With SevenNet-l3i5 (machine-learned potential), we obtain for F₆RbRe (R3̄m) an E_f of -2.5 eV atom⁻¹.
With rMS-RPBEl, we obtain for LiO8 (Cm) (remark: doubtful: it includes the strain energy of another functional's geometry) an E_f of 0.0 eV atom⁻¹.
With MACE-MPA-0 (machine-learned potential), we obtain for AsBiLa₂ (P4/mmm) an E_f of -1.2 eV atom⁻¹.
With PET-OMat-S (machine-learned potential), we obtain for CoPt2Ni (P4/mmm) an E_f of -0.1 eV atom⁻¹.
With r2SCAN+rVV10, we obtain for MoO₂Sn (P3m1) an E_f of -1.3 eV atom⁻¹.
Calculations on AuCaHg₃ (I4mm) with vdW-DF3-opt2 yield an E_f of -0.3 eV atom⁻¹.
Calculations on Mo2AlN (P63/mmc) with PBEsol yield an E_f of -0.3 eV atom⁻¹.
With MACE-MPA-0 (machine-learned potential), we obtain for Mo2PtS6 (P-3m1) (remark: doubtful: it includes the strain energy of another functional's geometry) an E_f of -0.4 eV atom⁻¹.
Calculations on ordered TiWS₀.₅Se₃.₅ (P3m1) with SCAN (remark: doubtful: it includes the strain energy of another functional's geometry) yield an E_f of -0.8 eV atom⁻¹.
Calculations on B₂KO₆Sb (R3̄) with SevenNet-0 (machine-learned potential) yield an E_f of -2.1 eV atom⁻¹.
With r²SCAN, we obtain for Hg2Cd2S3Te (P4mm) an E_f of -0.3 eV atom⁻¹.
Calculations on GaIn₂N₃Ti₉ (P3̄m1) with PBEsol yield an E_f of -1.0 eV atom⁻¹.
Calculations on Te₅Zr (Cmcm) with PET-MAD-S 1.6+D3(BJ) (machine-learned potential) yield an E_f of -0.6 eV atom⁻¹.
With SevenNet-l3i5 (machine-learned potential), we obtain for C₁₄H₁₂N₂Se₄ (P1̄) (remark: doubtful: it includes the strain energy of another functional's geometry) an E_f of 0.0 eV atom⁻¹.
With rev-vdW-DF2, we obtain for MgSn2I6 (C2/m) an E_f of -1.0 eV atom⁻¹.
With PBEsol, we obtain for FeMn₃Pt₄ (P4/mmm) (remark: not the ground state) an E_f of -0.2 eV atom⁻¹.
With HSE06, we obtain for Na₂O₄PTl (I4̄2m) an E_f of -2.0 eV atom⁻¹.
With PBEsol, we obtain for AlCuPt₂ (Cmmm) an E_f of -0.7 eV atom⁻¹.
With WC, we obtain for AuCu2Mg (I-4m2) an E_f of -0.2 eV atom⁻¹.
With LDA, we obtain for PtS₈Sn₂Zr (P3m1) (remark: doubtful: it includes the strain energy of another functional's geometry) an E_f of -0.8 eV atom⁻¹.
With r2SCAN+D3(BJ)-ATM, we obtain for C₂₀H₈S₂ (P2₁/c) an E_f of 0.0 eV atom⁻¹.
With HSE06, we obtain for NbSiV₂ (Ama2) an E_f of -0.5 eV atom⁻¹.
With PET-OMat-S (machine-learned potential), we obtain for Ag₃CrTe₄ (Imm2) an E_f of 0.0 eV atom⁻¹.
Calculations on ordered Sn₀.₂Ge₀.₈S₀.₄Te₀.₆ (Cm) with PBEsol yield an E_f of -0.2 eV atom⁻¹.